Computed values

orthorhombic PuRuB4 (space group Cmmm); PBEsol (remark: not the ground state); mean density of states in a window of roughly ±0.4 eV centred on E_F: 0.875 states/eV per atom; spin polarization P close to the Fermi level: 69.23 %; maximum local spin moment: 4.113 Bohr magnetons
Cu (copper), substitutional Rh impurity (Rh_{Cu}), 1 out of 27; HSE06 (remark: doubtful); mean density of states in a window of roughly ±0.4 eV centred on E_F: 0.196 states/eV per atom
orthorhombic Pt5ZnAl2 (space group Cmmm), neutral Al on the Zn site (Al_{Zn}), supercell of 32 atoms; MS-PBEl; mean density of states in a window of roughly ±0.4 eV centred on E_F: 0.200 states/eV per atom
orthorhombic ZrTi2N (space group Cmmm), Hf replacing Ti (Hf_{Ti}), 1 out of 18; GAM; mean density of states in a window of roughly ±0.4 eV centred on E_F: 0.591 states/eV per atom
orthorhombic Mg5PdZn2 (space group Fmmm); r2SCAN; mean density of states in a window of roughly ±0.4 eV centred on E_F: 0.303 states/eV per atom
cubic MgZrAuAg (space group F-43m), neutral Zr monovacancy (V_{Zr}), supercell of 32 atoms; PBEsol; mean density of states in a window of roughly ±0.4 eV centred on E_F: 0.556 states/eV per atom
CsCl-type cobalt monosilicide, Ta replacing Co (Ta_{Co}), 1 out of 16; PBEsol; mean density of states in a window of roughly ±0.4 eV centred on E_F: 0.627 states/eV per atom; spin polarization P close to the Fermi level: -23.82 %; net spin magnetisation per cell: 7.224 Bohr magnetons; maximum local spin moment: 0.711 Bohr magnetons
orthorhombic MoAs2 (molybdenum diarsenide) (space group Cmc2_1), neutral Mo monovacancy (V_{Mo}), supercell of 36 atoms; TM; mean density of states in a window of roughly ±0.4 eV centred on E_F: 0.314 states/eV per atom
NbMo2ReS8 (space group Pmm2); r2SCAN+D3(BJ); mean density of states in a window of roughly ±0.4 eV centred on E_F: 0.361 states/eV per atom
tetragonal Hf2ZrAl (space group P4/mmm), Si replacing Al (Si_{Al}), 1 out of 8; vdW-DF-cx; mean density of states in a window of roughly ±0.4 eV centred on E_F: 0.831 states/eV per atom
tetragonal Ca2Cu4ZnGe3 (space group P-4m2), neutral Zn on the Ca site (Zn_{Ca}), supercell of 30 atoms; HSE06; mean density of states in a window of roughly ±0.4 eV centred on E_F: 0.306 states/eV per atom
monoclinic ordered Hf0.5Zr2.5PAs (space group Cm); PBEsol; mean density of states in a window of roughly ±0.4 eV centred on E_F: 0.622 states/eV per atom; energy of mixing ΔE_mix (reference states: Hf3PAs and Zr3PAs, both in space group Cmcm): 2.594 meV per atom
La8Ge3Se5 (space group R-3m), neutral Se vacancy (site 3 of 3), 32-atom cell; HSE06; mean density of states in a window of roughly ±0.4 eV centred on E_F: 0.325 states/eV per atom
rhombohedral VTa2NbC4 (space group R3m), neutral vanadium monovacancy (v_{V}), supercell of 32 atoms; AM05; mean density of states in a window of roughly ±0.4 eV centred on E_F: 0.348 states/eV per atom
cubic Y4Bi3 (space group I-43d); TM; mean density of states in a window of roughly ±0.4 eV centred on E_F: 0.941 states/eV per atom
Ti2WNb2C5 (space group R3m), neutral C vacancy (next to 6 Nb), 40-atom cell; r2SCAN; mean density of states in a window of roughly ±0.4 eV centred on E_F: 0.307 states/eV per atom
tetragonal Hf3Sc3Ru4Ga2 (space group I4/mmm); r2SCAN; mean density of states in a window of roughly ±0.4 eV centred on E_F: 0.279 states/eV per atom; polycrystalline shear modulus in the Voigt-Reuss-Hill approximation: 81.34 GPa; E_VRH: 206.3 GPa; energy of mixing ΔE_mix (reference states: Sc3Ru2Ga and Hf3Ru2Ga, both in space group P4/mmm): -61.59 meV per atom; ν_VRH: 0.268; polycrystalline P-wave velocity: 5.126 km s⁻¹
trigonal Sr3Cu2Zn2As4 (space group P-3m1), Hg replacing Cu (Hg_{Cu}), 1 out of 6; HSE06; mean density of states in a window of roughly ±0.4 eV centred on E_F: 0.131 states/eV per atom
orthorhombic TiRuIrSn (space group Imm2); r2SCAN; mean density of states in a window of roughly ±0.4 eV centred on E_F: 0.327 states/eV per atom; polycrystalline shear modulus in the Voigt-Reuss-Hill approximation: 103.3 GPa; E_VRH: 269.3 GPa; ν_VRH: 0.303; polycrystalline P-wave velocity: 5.462 km s⁻¹; v_t (polycrystal): 2.903 km s⁻¹
rhombohedral PdRhSe3 (space group R-3); HSE06; mean density of states in a window of roughly ±0.4 eV centred on E_F: 0.431 states/eV per atom
trigonal NbW3Se5Te3 (space group P3m1), neutral W self-interstitial (W_{i}), supercell of 36 atoms; r2SCAN+rVV10; mean density of states in a window of roughly ±0.4 eV centred on E_F: 0.162 states/eV per atom
orthorhombic V4C3 (space group Cmmm), neutral H at an interstitial site (H_{i}), supercell of 28 atoms; LDA; mean density of states in a window of roughly ±0.4 eV centred on E_F: 0.575 states/eV per atom
tetragonal Ca3Pd2Ag (space group P4/mmm), Au replacing Ag (Au_{Ag}), 1 out of 4; LDA; mean density of states in a window of roughly ±0.4 eV centred on E_F: 0.401 states/eV per atom
orthorhombic La5Si2Sb (space group Fmmm), Ga replacing Si (Ga_{Si}), 1 out of 8; HSE06 (remark: doubtful: this method may have relaxed the cell to another structure than the given one); mean density of states in a window of roughly ±0.4 eV centred on E_F: 0.895 states/eV per atom